DFT results

## trigonal TaNbCN in P3m1, P substituting for C, substitution level 1/9
PBEsol results
substitution energy E_sub: 0.37 eV

## zinc-blende mercury(II) selenide in F-43m, W substituting for Hg, substitution level 1/16
LDA results
remark: doubtful: it includes the strain energy of another functional's geometry
substitution energy E_sub: 2.58 eV

## triclinic Sr2ZnAsBi in P-1, Ca substituting for Sr (3-fold site), substitution level 1/12
PBEsol results
substitution energy E_sub: 0.15 eV

## hexagonal gallium monotelluride in P63/mmc, Cl substituting for Ga, substitution level 1/16
HSE06+D3(BJ) results
substitution energy E_sub: 1.31 eV

## tetragonal MgNiN in P42/mmc, Mn substituting for Mg, substitution level 1/8
OFR2 results
remark: doubtful: it includes the strain energy of another functional's geometry
substitution energy E_sub: 0.91 eV

## wurtzite-stannite Ag2HgSnSe4, Si substituting for Sn, substitution level 1/4
WC results
remark: doubtful: it includes the strain energy of another functional's geometry
substitution energy E_sub: -0.16 eV

## hexagonal WRh3 in P63/mmc, Ta substituting for W, substitution level 1/6
r²SCAN+rVV10 results
substitution energy E_sub: -1.47 eV

## monoclinic Hf4NbS10 in C2/m, Sb substituting for S (site 3 of 5), substitution level 1/30
LDA results
remark: doubtful: it includes the strain energy of another functional's geometry
substitution energy E_sub: 3.11 eV

## titanium(IV) oxide-II, Mn substituting for Ti, substitution level 1/8
r²SCAN+rVV10 results
substitution energy E_sub: 4.16 eV

## trigonal Sc9Ga3O2 in P-3m1, Al substituting for Ga (site 2 of 2), substitution level 1/6
PBEsol results
substitution energy E_sub: 0.38 eV

## tetragonal ScNiCu in I4mm, Pt substituting for Cu, substitution level 1/9
PBEsol results
substitution energy E_sub: -1.16 eV

## rhombohedral ordered Cd0.75Zn0.25S in R3m, Hg substituting for Zn, substitution level 1/4
LDA results
remark: doubtful: it includes the strain energy of another functional's geometry
substitution energy E_sub: 1.00 eV

## cubic Y3AlN in Pm-3m, Ge substituting for Al, substitution level 1/7
MS1 results
remark: doubtful: it includes the strain energy of another functional's geometry
substitution energy E_sub: -0.27 eV

## orthorhombic Ca2Bi2O7 in Imma, Zr substituting for Bi (site 1 of 2), substitution level 1/8
LDA results
remark: doubtful: it includes the strain energy of another functional's geometry
substitution energy E_sub: -6.61 eV

## monoclinic ordered Sn0.25Ge0.75O2 in P2/m, Ga substituting for Sn, substitution level 1/4
PBEsol results
substitution energy E_sub: 0.74 eV

## chalcopyrite CuGaTe2 in I-42d, Pb substituting for Ga, 1 in 8
PET-MAD-S 1.6+D3(BJ) (machine-learned potential) results
substitution energy E_sub: 1.16 eV